DFT results

Q: What does HSE06@PBE give for vacancy-ordered double perovskite Rb2ZrCl6 (Fm-3m)?
A: The calculated VBM–CBM gap is 5.32 eV.